First-principles data

1. Ga1 In1 O4 Zn1 in R3m, No. 160, neutral In_{Ga} defect, 28-site supercell: PBE calculated largest spacing between adjacent energy levels near the Fermi level 1.117 eV, calculated HOMO-LUMO gap 1.117 eV [measured: undoped Ga1 In1 O4 Zn1 (R-3m): band gap 3.5 eV (single crystal)]